## cubic CrMoBa₂O₆ (space group Fm3̄m), Nb dopant on a Mo site (NbMo), site fraction 1/4
r2SCAN results
remark: doubtful
density of states within about 0.4 eV of the Fermi energy: 0.214 states/eV per atom
degree of spin polarisation around EF: -99.15 %
total spin moment per cell: 9 μ_B
largest local spin magnetic moment μ_spin: 2.422 μ_B

## Ru2Si (space group Pnma), Pb substituting for Ru (site 1 of 2), 6.25% Pb
r2SCAN results
density of states within about 0.4 eV of the Fermi energy: 0.706 states/eV per atom

## rutile VO2 (space group P42/mnm), Fe substituting for V, 1 in 8
optB88-vdW results
density of states within about 0.4 eV of the Fermi energy: 0.596 states/eV per atom
degree of spin polarisation around EF: 32.78 %
total spin moment per cell: 9.505 μ_B
largest local spin magnetic moment μ_spin: 3.291 μ_B

## orthorhombic RhYGe (space group Pnma)
r2SCAN+SOC results
density of states within about 0.4 eV of the Fermi energy: 0.477 states/eV per atom

## cubic Cu₃AsS₄ (space group P4̄3m)
PBEsol+D3 results
density of states within about 0.4 eV of the Fermi energy: 0.397 states/eV per atom

## cubic Mo₃V (space group Fm3̄m), Nb dopant on a vanadium site (Nb_V), site fraction 1/8
PBEsol results
density of states within about 0.4 eV of the Fermi energy: 0.552 states/eV per atom

## trigonal Ag₂RhMg₃ (space group P3̄m1), neutral vacancy on the Rh sublattice (VRh), supercell size: 48 atoms
HSE06 results
density of states within about 0.4 eV of the Fermi energy: 0.267 states/eV per atom

## full-Heusler Co₂CrGe, neutral vacancy on the Ge sublattice (VGe), supercell size: 32 atoms
SCAN+rVV10 results
density of states within about 0.4 eV of the Fermi energy: 0.595 states/eV per atom
degree of spin polarisation around EF: 66.65 %
total spin moment per cell: 28.07 μ_B
largest local spin magnetic moment μ_spin: 2.180 μ_B

## orthorhombic IrTa (space group Pmma), Ti dopant on an Ir site (TiIr) (site 1 of 2), site fraction 1/12
OFR2 results
density of states within about 0.4 eV of the Fermi energy: 0.789 states/eV per atom

## monoclinic Hf₃Co₂Si₄ (space group C2/m)
rMS-RPBEl results
density of states within about 0.4 eV of the Fermi energy: 0.546 states/eV per atom

## Hf10VSnSb4 (space group C2)
HSE06 results
density of states within about 0.4 eV of the Fermi energy: 0.578 states/eV per atom

## tetragonal In₃TiSc₁₂ (space group P4/mmm)
vdW-DF3-opt2 results
density of states within about 0.4 eV of the Fermi energy: 1.455 states/eV per atom

## tetragonal CuNb₂Ti (space group P4mm)
OFR2 results
density of states within about 0.4 eV of the Fermi energy: 1.042 states/eV per atom

## monoclinic Nb₅SiAs₂ (space group C2/c)
optB88-vdW results
density of states within about 0.4 eV of the Fermi energy: 0.572 states/eV per atom

## monoclinic IrCuCl₆ (space group C2/m), neutral vacancy on the Ir sublattice (VIr), supercell size: 32 atoms
rVV10 results
density of states within about 0.4 eV of the Fermi energy: 0.869 states/eV per atom
degree of spin polarisation around EF: -28.42 %
total spin moment per cell: 6.297 μ_B
largest local spin magnetic moment μ_spin: 0.567 μ_B

## monoclinic FeSc₃Si₃ (space group C2/m), Hf dopant on a Sc site (HfSc) (10-fold site), site fraction 1/18
OFR2 results
density of states within about 0.4 eV of the Fermi energy: 0.618 states/eV per atom